DFT results

With r2SCAN+rVV10, we obtain for the reaction 2 N(surface) + 3 H2O(g) → 3 O(surface) + 2 NH3(g) on originally pristine, bare β-phase Si$_3$N$_4$(10$\bar{1}$0) surface with 3 O in place of 2 N at each of 2.3 locations per square nanometer (in-plane supercell area: 1.32 nm2) (remark: not checked against measurements; a rebuilt layer, which a real surface needn't reach) a mean reaction energy (from zero up to this coverage) of -7.18 eV and a mean reaction energy (from 1.5 per nm² up to this coverage) of -6.75 eV.

With HSE06, we obtain for the point defect O$_{\mathrm{i}}$ in alpha-aluminium oxide (R$\bar{3}$c, rhombohedral) (charge -1, spin 1/2, about C2 symmetry, nucleus: Al with 6 O at 1.86 to 2.03 Å, 2.48 Å from the atom with the most spin, mean of 2 alike) (remark: this charge is never the stable one; the isotropic part lacks core polarization) a principal ²⁷Al hyperfine value (smallest in size) of -5.60 MHz, a principal ²⁷Al hyperfine value (middle in size) of -7.83 MHz and a principal ²⁷Al hyperfine value (largest in size) of -7.90 MHz.

Calculations on the reaction Mo(PhEt)2* → Mo(cyclo[C(CHCH3)CHCHCHCHCH])(PhEt)* + H* on Mo(110) precovered with 1.1 PhEt per nm² (1.75 nm² cell, PhEt: ethylbenzene) with r2SCAN+rVV10//rev-vdW-DF2 (remark: the same calculation in rev-vdW-DF2 missed its lab check on clean surfaces' barriers) yield an activation barrier from the adsorbed reactant of 0.22 eV and an energy of the transition state less that on the clean surface, both relative to the gas of 0.29 eV.

Calculations on the gas-phase DEA channel AsH$_2$(NCO) + e⁻ → AsH$_2$ + NCO⁻ with r2SCAN-D4//ωB97X-D3(BJ) (remark: not checked against measurements) yield a thermochemical threshold energy at 0 K of -0.31 eV.

With HSE06 on r2SCAN geometries, we obtain for an O atom (bonded to 2 Ga and 1 Zn at 1.83 to 2.00 Å) in a-InGaZnO (In:Ga:Zn = 2:3:1) (sample 1, generated by quenching, no defect introduced) (remark: such values missed their lab check; a learned potential made the glass) a quadrupole coupling C_Q of ¹⁷O of 4.35 MHz.

Calculations on an anatase TiO$_2$ supercell of 8 formula units with 1 Be and 1 W substituting for Ti (stress-free P1 structure, lowest-energy arrangement identified, parent anatase axes, a ≤ b) with LDA (remark: the same calculation in r2SCAN+rVV10 missed its lab check; the cell is polar, so this may be a frozen ferroelectric's response) yield a soft-mode frequency along a of 224 cm-1, a soft-mode frequency along b of 230 cm-1, a soft-mode frequency along c of 391 cm-1, a soft-mode share of the ionic permittivity along a of 0.13, a soft-mode share of the ionic permittivity along b of 0.12 and a soft-mode share of the ionic permittivity along c of 0.30.

Calculations on the reaction MoO2Cl2 → MoO2Cl* + Cl* (opening one of the surface's Si-Si bonds) on Si(100)-(2×1) with two H per dimer, one on each dimer atom (1.18 nm² periodic slab model) with optB88-vdW//r2SCAN+rVV10 (remark: r2SCAN+rVV10 missed its lab check on barriers; a lower path may exist; a lower, reacted state exists; a spin crossing wasn't calculated; other bonds change too) yield an activation barrier (from the adsorbed state) of 1.18 eV.

Calculations on an O atom (neighbours Zn at 1.93 Å (which has 5 O), Zn at 1.99 Å (4 O), Zn at 2.02 Å (4 O), In at 2.22 Å (4 O); 2.91 Å from the defect) at an O vacancy holding one H (charge 0; as H on metal; the missing O was bonded to 1 In, 2 Ga and 1 Zn; nearest metals Ga at 1.7 Å, In at 1.8 Å, Ga at 2.1 Å, Zn at 2.6 Å and Zn at 3.6 Å) in amorphous In-Ga-Zn oxide (In:Ga:Zn = 1:2:1) with HSE06 on r2SCAN geometries (remark: a learned potential made the glass; this form is never the stable one in HSE06) yield a net s spin on the atom (in its PAW sphere) of 0.005 electrons and a net p spin on the atom (in its PAW sphere) of 0.047 electrons.

With r2SCAN+rVV10, we obtain for the etch step *AlBr2 + *Br → AlBr3(g) (the Al is an adatom, and takes Br from the terrace) on Al(111) with 3.6 Br per nm² on its terrace (1.10 nm² cell) a Al-Br distance at the transition state (a bond that the reaction forms) of 3.32 Å and a lower bound on the transition state's imaginary frequency of 93 cm-1.

Calculations on W solute in ditantalum nitride (P$\bar{3}$1m, trigonal) (Δμ$_i$ ≤ 0 and vacancy E$_f$ ≥ 0 as the only bounds on the rich limits, no limits from other compounds) with RPBE on r2SCAN geometries (remark: not checked against measurements; a lower, disordered structure isn't counted; this route is in doubt) yield an equilibrium activation energy of diffusion as an interstitial, from its most stable site (Ta-rich) of 8.35 eV and an equilibrium activation energy of diffusion as an interstitial, from its most stable site (N-rich) of 9.52 eV.

Calculations on an O atom (bonded to 2 In and 1 Zn at 1.96 to 2.07 Å) in amorphous InGaZnO4 (cooled at 3 K/ps) (defect-free, quenched sample 4) with LAK on r2SCAN geometries (remark: such values missed their lab check; a learned potential made the glass) yield a quadrupole coupling C_Q of ¹⁷O of 4.01 MHz.

With HSE06 on r2SCAN+rVV10 geometries, we obtain for polar orthorhombic (Pca21) ZrO2 with Ba on 3.12% of the cation sites and compensating vacancies on 1.56% of the O sites ((001) film at -1% biaxial strain, one quasi-random Zr31BaO63 cell, uniform polarization reversal through the tetragonal structure) (remark: not checked against measurements; the reversed state isn't stable) a barrier to reach the tetragonal phase of 38.0 meV per formula unit.